CoTiSi [#62] / HSEsol / calculated band gap 0.0 eV